Computed values

At the r2SCAN+rVV10 level, Sb₂SeS₂ [Pnma] shows an energy above the convex hull of 89 meV/atom, a cohesive energy of 3.11 eV/atom, a theoretical density of 4.57 g/cc and a formation energy per atom including spin-orbit coupling of -0.212 eV/atom.